crystal  space group  functional  excess enthalpy over a mechanical mixture of P-3m1 Sc2InN3 and P-3m1 Sc2AlN3 [meV atom⁻¹]
InAlSc4N6  C2/m  BLYP  28.16